We ran RPBE on a near-interface Si dangling bond backed by three Si, SiO2 on Si(001), model 3 (0.8 Å into the Si from interface 2, total charge 0, reaction: Si• + H2O → Si-OH + H) (remark: one path at one site in one model; the bonds that change differ from those named; the released atom ends up bonded, not free; an end point may not be fully relaxed; the path dips below its end; the products have a lower arrangement; not checked against measurements) and found that its E_FS relative to neutral DB + H2O(g) is 0.62 eV.
We ran PBEsol on the band of the N-H stretch of NH bonded to three Al (one mode per cell) at the reacting site before the step N-H* + N-Hf(NH2)3* → (N)2Hf(NH2)2* + NH3 (earlier: HfCl4 binds at N-H and loses Cl as HCl, then NH3 replaces the grafted group's Cl with NH2, releasing HCl (three times)) on (NH2 + H)/AlN(10-10) at full coverage (one NH2 atop each surface Al, one H atop each surface N) (computational cell 0.9 nm² in area) (remark: not checked against measurements; another conformer than in r2SCAN+rVV10) and found that its infrared band strength per cell for out-of-plane polarisation is 2.3 km/mol.
When the etch step (*Ge)GeBr3 + F(g) → *Ge• + GeBr3F(g) (F• breaking the last Ge-Ge back bond; once the site has reacted with 2 Br2) on Ge(100)-(2×1), with one Br on each dimer atom (1.28 nm² cell) is calculated with rev-vdW-DF2//r2SCAN+rVV10 (remark: r2SCAN+rVV10 missed its lab check on barriers; includes the strain of a crowded layer; semilocal DFT tends to lower or remove radicals' barriers), the energy barrier from the adsorbed state is 0.00 eV and the transition-state energy vs. reactants at infinite separation is -1.29 eV.
We ran r²SCAN on a Zn atom (with a share of the trapped electrons; neighbours O at 1.95, 2.23 and 2.27 Å; nearest metal Ga at 2.40 Å; 1.78 Å from the defect) at an O vacancy with one H 2.7 Å away (charge -1; as H on metal; the missing O was bonded to 1 Ga and 2 Zn; the metals nearest to the vacant site are Ga at 1.4 Å, Zn at 1.8 Å, Ga at 2.9 Å, Zn at 3.4 Å and Ga at 3.7 Å) in low-density non-crystalline InGaZnO4 (mass density 5.53 g/cm³) (remark: not checked against measurements; a learned potential made the glass; metals trap two of the electrons, and in HSE06 such forms are almost never as stable as charge +1; without the cell's charged background, about 0.2 eV higher per unit of positive charge; with the core hole its sign may differ) and found that its Zn 1s binding energy shift in the initial-state approximation, relative to the Zn mean in the pristine film is 0.68 eV and its defect-induced initial-state shift in the Zn 1s binding energy of the same atom is 0.41 eV.
We ran r2SCAN on HSE06 geometries on Sc on Hf's site next to Ta on Hf's site in HfO2 [Pca21] (charge -1, spin 1/2, about C1 symmetry, nucleus: Hf with 7 O at 2.01 to 2.25 Å, 3.9 Å from the atom with the most spin) (remark: the electron may be partly the host's own) and found that its N↑ − N↓ in the atom's Voronoi cell is 0.007 electrons.
We ran optB86b-vdW on r2SCAN geometries on yttrium diffusing by the vacancy mechanism in TiC (titanium carbide) [Fm-3m, No. 225] (substitutional on the Ti site, paired with V_Ti) (remark: not checked against measurements) and found that its vacancy–solute binding energy, positive for attraction is 1.03 eV.
We ran r²SCAN on Rh on Zn's site in zinc-blende ZnSe [F-43m] (remark: the spin is unsure) and found that its unpaired electron count at charge +2 is 1, its unpaired electron count at charge +1 is 2, its unpaired electron count at charge 0 is 3, its unpaired electron count at charge -1 is 2, its Rh site-projected magnetic moment inside the PAW augmentation sphere, defect charge +2 is 0.65 μB and its Rh site-projected magnetic moment inside the PAW augmentation sphere, defect charge +1 is 1.30 μB.
When the reaction BH* → B* + H* (decomposition of an adsorbed fragment; the group's H moves to a surface Si atom that is two bonds from its site) bridging the two atoms of one dimer (Si and Si) on Si0.5Ge0.5(001)-(2×1) at the Si in-plane lattice parameter (ε = −2.0%), otherwise clean (slab model with a 2.36 nm² lateral cell) is calculated with transition-state theory on r2SCAN+rVV10 (remark: this method missed its lab check on barriers; may be too high, as neighbouring dimers tilt alike at a saddle; one random arrangement of the alloy), the log10 of the rate constant in s⁻¹ at 400 °C is 1.7, the log10 of the rate constant in s⁻¹ at 600 °C is 4.4, the log10 of the rate constant in s⁻¹ at 800 °C is 6.0 and the log10 of the rate constant in s⁻¹ at 1000 °C is 7.2.
We ran HISS on the NV center in cubic diamond (carbon) (total magnetic moment 0 μB for q = +1 and 1 μB for q = 0) (remark: may be a broken-symmetry spin state; such values missed their lab check) and found that its reorganization energy in charge state +1, from the optimized geometry of charge state 0 is 0.12 eV, its Huang–Rhys S of the final charge state +1 after a vertical transition at the geometry of charge state 0 is 1.2, its effective phonon energy ħΩ in charge state +1, along the +1/0 configuration coordinate is 101 meV, its reorganization energy in charge state 0, from the optimized geometry of charge state +1 is 0.13 eV, its Huang–Rhys S of the final charge state 0 after a vertical transition at the geometry of charge state +1 is 1.2 and its effective phonon energy ħΩ in charge state 0, along the +1/0 configuration coordinate is 106 meV.
When a zinc dopant on a gallium site next to a zinc dopant on a gallium site in monoclinic gallium oxide (charge -1, spin 1/2, on the Ga site with 4 O at a mean 1.84 Å and the Ga site with 4 O at a mean 1.84 Å, about Cs symmetry, nucleus: O with 1 Ga at 1.97 Å and 2 Zn at 1.99 Å, with the most spin) is calculated with HSE06, the a_iso(¹⁷O) is -62.6 MHz, the uniaxial hyperfine constant b of the oxygen-17 nucleus (A∥ = a + 2b) is -127 MHz, the electric quadrupole interaction constant eQV_zz/h of O-17 is -12.6 MHz, the asymmetry parameter η is 0.28, the N↑ − N↓ in the atom's Voronoi cell is 0.835 electrons and the s contribution to the site's PAW-sphere spin magnetisation is 0.014 electrons.
We ran a collision-limit estimate on r2SCAN-D4//PBE0-D3(BJ) on the gas-phase reaction ReMe(CO)5 → ReMe(CO)4 + CO (remark: not checked against measurements) and found that its upper-bound log10 k(p→∞) at 200 °C, with k in s⁻¹ is -0.1, its upper-bound log10 k(p→∞) at 300 °C, with k in s⁻¹ is 3.1 and its upper-bound log10 k(p→∞) at 400 °C, with k in s⁻¹ is 5.4.
When Fe_In substitutional defect at a 90° Shockley partial with P core in InP (indium phosphide) [F-43m, No. 216] (Burgers vector 1/6⟨112⟩, line along ⟨110⟩, glide plane (111), core structure: glide set, with the double-period reconstruction, one defect per 16.7 Å of line) is calculated with r²SCAN (remark: not checked against measurements), the ε(0/-1) − E_VBM in the bulk is 0.71 eV.
We ran HISS on an yttrium dopant on a zirconium site next to an oxygen vacancy in ordered Hf0.5Zr0.5O2 [Pc, No. 7] (O site, 1 Hf + 2 Zr neighbours at a mean 2.11 Å, net moment 1 μB at charge -2 and 0 μB at charge -3) (remark: one charge is never the lowest (negative U); the pair isn't bound at some charges; this method missed its lab check) and found that its (2-/3-) triple acceptor level above the valence band is 6.03 eV and its (2-/3-) triple acceptor level below the conduction band is 0.47 eV.
When the etch step (*O)SiCl3 + HCl(g) + H2O(g) → *OH + H2O(g) + SiCl4(g) (HCl breaking the last Si-O back bond, with H2O as the proton's relay; once the site has reacted with 1 HCl) on α-quartz SiO2(0001) surface with 9.7 geminal OH groups per nm² (simulation box with 1.44 nm² in-plane area) is calculated with RPBE//r2SCAN+rVV10 (remark: not checked against measurements; a proton is already shared or passed in the adsorbed state), the ΔE_ads of the co-adsorbed reactant pair (negative if favorable) is -0.34 eV.
We ran HSE06 on a lithium dopant on a gallium site next to the beryllium interstitial in GaN (gallium nitride) (charge +1, spin 1/2, about Cs symmetry, nucleus: Ga with 4 N at 1.93 to 1.95 Å, 1.95 Å from the atom with the most spin, mean of 2 alike) and found that its nuclear quadrupole coupling constant (NQCC) of gallium-69 is 15.3 MHz, its asymmetry parameter η is 0.24, its N↑ − N↓ in the atom's Voronoi cell is -0.007 electrons, its s contribution to the site's PAW-sphere spin magnetisation is -0.006 electrons, its site-projected net spin of p character (PAW sphere) is -0.012 electrons and its d-projected spin magnetization within the atom's PAW sphere is 0.009 electrons.
When gaseous SnOCl2 (name: dichlorooxotin) is calculated with binary-encounter-Bethe (BEB) theory on G0W0 levels//ωB97X-D3(BJ) (remark: not checked against measurements), the total EI cross section (100 eV) is 11.4 Å², the total EI cross section (200 eV) is 8.89 Å², the total EI cross section (500 eV) is 5.15 Å² and the total EI cross section (1000 eV) is 3.10 Å².
When a 5-atom Nb cluster on bare CoSi2(111), ending in a Si-Co-Si trilayer (lowest form found, unreacted with the surface) is calculated with r2SCAN+rVV10 (remark: this method missed its lab check; a larger cell may hold a lower, longer shape; rests on an intact structure that is metastable against reacting with the surface; the flat form isn't level), the average adatom–adatom binding energy per atom of the cluster, isolated-adatom reference (positive = attractive) is -1.11 eV, the E_detach (one atom to an isolated adatom) is -1.39 eV, the energy per atom relative to the bulk metal is 0.33 eV, the per-atom atomization energy of the supported cluster, to free atoms and the bare surface is 6.43 eV and the E_3 + E_2 − E_N (adsorbed clusters, N the total number of atoms) is -0.47 eV.
We ran HISS on a Si vacancy near the interface of SiO2 on the polar faces of 4H-SiC (model 3) (5.8 Å into the 4H-SiC from interface 1, the Si face, (0001), of 4H-SiC against SiO2, at a site bonded to 4 C, Fermi level at the VBM of 4H-SiC, against Si) (remark: one site in one model; not checked against measurements) and found that its defect formation energy E_f for q = -1 is 9.99 eV, its defect formation energy E_f for q = -2 is 12.92 eV, its defect formation energy E_f for q = -3 is 16.25 eV and its defect formation energy E_f for q = -4 is 20.27 eV.
When a C atom (in C4H12NSi; bonded to 2 H, N and C; one of 2 alike) of the adsorbed product of the step O-H* + SiH2(NEt2)2 → O-SiH2(NEt2)* + HNEt2 on wurtzite ZnO(10-10) hydroxylated to 3.0 terminal and 3.0 bridging OH plus 3.0 adsorbed H2O per nm² (surface coverage 0.75 nm⁻²) is calculated with r2SCAN on r2SCAN+rVV10 geometries (remark: the product may have lower forms), the ground-state Bader charge of C is 0.41 e, the Bader charge on core-ionised C, counting the hole's positive charge is -0.72 e, the ΔN_Bader of the adsorbate (core-hole state minus ground state, overestimates charge transfer) is 0.09 and the range of initial-state C 1s core-level shifts among like atoms (max − min) is 0.11 eV.
We ran r2SCAN+rVV10 on hydroxylated α-Al2O3(1-102), with 4.1 terminal OH and 4.1 bridging OH per nm², after adsorbing 3.3 HCl per nm² (periodic surface cell, 1.22 nm² in area) (remark: the starting surface has a lower form) and found that its mean net atomic charge (Bader) of added Cl with 1 Al neighbours is -0.79 e and its average Cl–Al distance for added Cl with 1 bonded Al neighbours is 2.321 angstrom.
We ran r2SCAN+rVV10 on the etch step *Zr + *OH + HF(g) + NH3(g) → *Zr-F + H2O(g) + NH3(g) (HF turning OH into H2O, with NH3 as the proton's relay) on hydroxylated monoclinic ZrO2(-111), with 2.3 terminal OH, 2.3 bridging OH and 2.3 H2O per nm² (1.33 nm² cell) and found that its position of the slab's highest filled level prior to reaction, with the vacuum level set to zero is -6.65 eV, its slab conduction band minimum (CBM) including surface states, relative to vacuum, before reaction is -2.17 eV, its top of the slab's occupied states relative to vacuum at the end of the step, with any evolved gas removed is -6.59 eV and its lowest unoccupied eigenvalue of the reacted slab, referenced to the vacuum level, with no gas-phase products present is -2.15 eV.
We ran PBE0-D3(BJ) on r2SCAN+rVV10 geometries on the reaction Si-H + H2 → Si-H + H2 of one molecule with one Si-H bond in silicon-rich amorphous SiN:H containing 13 at.% hydrogen (modeled as Si52N56H16) (one representative scissile bond of 1.48 Å, first coordination shells: 1 H and 3 N around the attacked Si, 1 Si around the leaving H) (remark: the glass is a bond-switching model) and found that its calculated E_g (Γ point, unreacted cell without the molecule) is 4.09 eV, its calculated HOMO–LUMO gap of the reactant-complex cell at Γ is 4.08 eV, its calculated E_LUMO − E_HOMO at Γ for the TS cell is 4.08 eV and its calculated Γ–Γ gap of the periodic cell in the product configuration is 4.09 eV.
We ran r2SCAN-D4//ωB97X-D3(BJ) on an intermediate of the gas-phase ligand exchange Rh(acac)(cod) + AlCl3 → Rh(cod)Cl + Al(acac)Cl2 (singlet, with both the old and the new bonds; acac: acetylacetonate, cod: 1,5-cyclooctadiene) (remark: not checked against measurements) and found that its enthalpy at 298 K with respect to the infinitely separated reactants is -148.5 kJ/mol.
When the reaction Hf(NH2)CpCl3* → Hf(HCl)Cp(NH)Cl2* on Hf/N-terminated HfN(100) is calculated with harmonic transition-state theory on RPBE//rev-vdW-DF2 (remark: an adsorbate's ring lies on the surface, and has nearly left its metal; the path's real top is probably higher; probably too high; only an estimate, as no saddle converged), the base-10 logarithm of the reverse reaction rate constant in s⁻¹ at 300 °C is 9.1.
We ran harmonic transition-state theory on RPBE//rev-vdW-DF2 on Si2Cl6* → 2 SiCl3* on Si-terminated tetragonal MoSi2(112) with 9.7 O/nm² preadsorbed (slab area 1.24 × 10⁻¹⁴ cm² per cell) (remark: the surface itself rearranges; the layer rearranges into a lower form than its reference; counts from the reactant's rearranged layer; the top may be too high, as its layer is in a higher form than the reactant's; the search may have missed a lower arrangement of the layer; may include a further rebuilding of the surface; a lower path may have been missed; only an estimate, as no saddle converged; may be too fast, as any rise to the separated fragments isn't counted; the reactant is unbound in this method, so this means little) and found that its log10 of the forward rate coefficient in s⁻¹ at 200 °C is -15.7, its log10 of the forward rate coefficient in s⁻¹ at 300 °C is -10.9 and its log10 of the forward rate coefficient in s⁻¹ at 400 °C is -7.5.
We ran r2SCAN+rVV10 on a rearranged form of bare C54-TiSi2(001), after adsorbing 5.1 I per nm² (1.57 nm² cell) (remark: a rebuilt layer, which a real surface needn't reach; from a provisional projection) and found that its initial average ICOHP of the back bonds to silicon and titanium left intact by the modification, for surface titanium that binds 1 of the introduced iodine atoms is -1.90 eV and its mean ICOHP of the unbroken Ti–Si and Ti–Ti backbonds after surface modification (surface Ti bound to 1 of the added I atoms) is -1.50 eV.
When SiH3CH3(ads) → SiH2CH3(ads) + H(ads) on WSi2(112) (tetragonal, Si termination, W precoverage 18.5 nm⁻²) (slab area 1.24 × 10⁻¹⁴ cm² per cell) is calculated with harmonic transition-state theory on r2SCAN+rVV10//rev-vdW-DF2 (remark: the same calculation in rev-vdW-DF2 missed its lab check on clean surfaces' barriers; an adsorbed state may be short-lived; it may split as it lands; the barrier may be far too high, as the path may not begin at the reactant's lowest pose; the layer is metastable; the barrier may be far too high, as the top wasn't joined to the reactant; no saddle, as the path falls straight to the products), the log10 of the forward rate coefficient in s⁻¹ at 200 °C is 7.1, the log10 of the forward rate coefficient in s⁻¹ at 300 °C is 8.1 and the log10 of the forward rate coefficient in s⁻¹ at 400 °C is 8.7.
When the aqueous cleavage of the Si-Ge bond of SiH-Ge at a corner of a ten-atom cage cut from silicon and capped with H, as on a (111) face, with Si elsewhere (a cluster model of SiGe) by F⁻ (associative pathway, 3 additional explicit waters, etchant concentration 1 mol/L) is calculated with PBE0-D3(BJ)/SMD//B3LYP-D4 (remark: this method missed its lab check; ωB97M-V's barriers for Ge and SiGe are far above those from measured etch rates), the activation free energy at 25 °C (largest rise from the reactants or any earlier minimum) is 106.5 kJ/mol and the log₁₀(k_TST/s⁻¹) per bond (25 °C, [etchant] = 1 M) is -5.9.
We ran binary-encounter-Bethe (BEB) theory on Hartree-Fock orbitals with an ωB97M-V threshold on gaseous PtCpMe3 (name: (cyclopentadienyl)trimethylplatinum) (remark: not checked against measurements) and found that its total EI cross section (10 eV) is 0.862 Å², its total EI cross section (12 eV) is 1.82 Å², its total EI cross section (15 eV) is 4.16 Å², its total EI cross section (20 eV) is 9.61 Å², its total EI cross section (30 eV) is 17.7 Å² and its total EI cross section (50 eV) is 24.3 Å².
We ran RPBE//rev-vdW-DF2 on adsorbed H2O on Mo(110) with preadsorbed (CH3)3CN at 2.9 per nm² (slab area 1.75 × 10⁻¹⁴ cm² per cell) (remark: the same calculation in rev-vdW-DF2 missed its lab check on clean surfaces; the clean surface's cell may differ in width) and found that its shift in adsorption energy vs. the clean surface (positive if weaker) is 0.37 eV.
We ran rev-vdW-DF2 on the band of the skeletal bend at C bonded to two C and O (mixed with the skeletal bend at Ir bonded to four O and Si; the 4th highest in wavenumber of 4 such; 2 modes per cell) at the reacting site after the step Si-H* + Ir(acac)3 → Si-Ir(acac)2* + Hacac on H-passivated Si(100)-2×1 surface made up of H–Si–Si–H dimers (computational cell 1.2 nm² in area) (remark: the product may have lower forms) and found that its harmonic vibrational frequency (intensity-weighted average) is 425 cm⁻¹.
When the band of the antisymmetric Mo-F stretch of F bonded to Mo and Rh (the higher in wavenumber of 2 such; one mode per cell) at the reacting site after the step MoF6 → MoF5* + F* on clean Rh(111) (computational cell 1.0 nm² in area) is calculated with r2SCAN+rVV10 (remark: the product may have lower forms), the ⟨d⟩ of the stretching bonds is 1.965 angstrom and the k_∥ (Cartesian, interatomic, along the bond) is 11.7 eV/Å².